Calculated properties

1. ordered Ba2.5Sr0.5Zn in I4/mmm: PET-MAD-S 1.6 (machine-learned potential) K_0 13 GPa
2. Ga2 Ge1 Rh2 in P-3m1: hybrid DFT (HSE06) K_0 166 GPa